{"compound": "gaseous ScPhCl2⁺", "system": "doublet, rearranged, cation of: dichloro(phenyl)scandium", "method": "ωB97X-D3(BJ)", "zero-point energy [eV]": 2.530}
{"compound": "gaseous P(NEtMe)2(OH)", "system": "name: bis(ethylmethylamino)(hydroxy)phosphine", "method": "ωB97X-D3(BJ)", "zero-point energy [eV]": 6.520}
{"compound": "gaseous CrCp(OH)", "system": "name: (cyclopentadienyl)(hydroxo)chromium", "method": "ωB97X-D3(BJ)", "zero-point energy [eV]": 2.618}
{"compound": "gaseous Ti(NCO)(NMe2)3", "system": "name: tris(dimethylamido)(isocyanato)titanium", "method": "ωB97X-D3(BJ)", "zero-point energy [eV]": 7.094}
{"compound": "gaseous Cu(hfac)2⁻", "system": "singlet, anion of: bis(hexafluoroacetylacetonato)copper", "method": "ωB97X-D3(BJ)", "zero-point energy [eV]": 3.613}
{"compound": "gaseous NbF4(OtBu)⁻", "system": "doublet, anion of: (tert-butoxo)tetrafluoroniobium", "method": "ωB97X-D3(BJ)", "zero-point energy [eV]": 3.636}
{"compound": "gaseous Sc(OAc)3⁺", "system": "doublet, rearranged, cation of: tris(acetato)scandium", "method": "ωB97X-D3(BJ)", "zero-point energy [eV]": 4.163}
{"compound": "gaseous MgCp(SiMe3)⁻", "system": "doublet, anion of: (cyclopentadienyl)(trimethylsilyl)magnesium", "method": "ωB97X-D3(BJ)", "remark": "the ion is at best metastable", "zero-point energy [eV]": 5.278}
{"compound": "gaseous Pt(OH)(dmap)", "system": "name: (1-dimethylamino-2-propoxo)(hydroxo)platinum", "method": "ωB97X-D3(BJ)", "zero-point energy [eV]": 5.142}
{"compound": "gaseous Se(OiPr)2", "system": "name: diisopropoxoselenium", "method": "ωB97X-D3(BJ)", "zero-point energy [eV]": 5.399}
{"compound": "gaseous WCl5(NMe3)⁻", "system": "triplet, anion of: pentachloro(trimethylamine)tungsten", "method": "ωB97X-D3(BJ)", "zero-point energy [eV]": 3.571}
{"compound": "gaseous Pt(OH)(Me-amd)", "system": "name: (N,N'-dimethylacetamidinato)(hydroxo)platinum", "method": "ωB97X-D3(BJ)", "zero-point energy [eV]": 3.984}
{"compound": "gaseous Cr(CO)5(PF3)⁺", "system": "doublet, cation of: pentacarbonyl(trifluorophosphine)chromium", "method": "ωB97X-D3(BJ)", "zero-point energy [eV]": 1.428}
{"compound": "gaseous Ni(OH)(iPr-amd)⁻", "system": "doublet, anion of: (N,N'-diisopropylacetamidinato)(hydroxo)nickel", "method": "ωB97X-D3(BJ)", "zero-point energy [eV]": 6.946}
{"compound": "gaseous MoCl5(NiPr2)⁺", "system": "doublet, rearranged, cation of: pentachloro(diisopropylamido)molybdenum", "method": "ωB97X-D3(BJ)", "remark": "the ion is at best metastable", "zero-point energy [eV]": 5.626}
{"compound": "gaseous Pd(OH)(Me-amd)⁺", "system": "doublet, cation of: (N,N'-dimethylacetamidinato)(hydroxo)palladium", "method": "ωB97X-D3(BJ)", "zero-point energy [eV]": 3.926}
{"compound": "gaseous Co(CO)2(NO)(NMe3)⁻", "system": "doublet, in loosely held pieces, anion of: dicarbonyl(nitrosyl)(trimethylamine)cobalt", "method": "ωB97X-D3(BJ)", "zero-point energy [eV]": 3.901}
{"compound": "gaseous V(NtBu)Cl3", "system": "name: (tert-butylimido)trichlorovanadium", "method": "ωB97X-D3(BJ)", "zero-point energy [eV]": 3.597}
{"compound": "gaseous Co(NH2)(cod)⁻", "system": "doublet, anion of: amido(1,5-cyclooctadiene)cobalt", "method": "ωB97X-D3(BJ)", "zero-point energy [eV]": 5.537}
{"compound": "gaseous TeMe(NHtBu)⁺", "system": "doublet, cation of: (tert-butylamido)(methyl)tellurium", "method": "ωB97X-D3(BJ)", "remark": "the ion is at best metastable", "zero-point energy [eV]": 4.784}
{"compound": "gaseous TeH(NHtBu)⁻", "system": "doublet, in loosely held pieces, anion of: (tert-butylamido)hydridotellurium", "method": "ωB97X-D3(BJ)", "zero-point energy [eV]": 3.830}
{"compound": "gaseous TeMe(NiPr2)⁺", "system": "doublet, cation of: (diisopropylamido)(methyl)tellurium", "method": "ωB97X-D3(BJ)", "remark": "the ion is at best metastable", "zero-point energy [eV]": 6.363}
{"compound": "gaseous Ti(tBu)(OMe)3⁺", "system": "doublet, cation of: (tert-butyl)trimethoxotitanium", "method": "ωB97X-D3(BJ)", "zero-point energy [eV]": 6.698}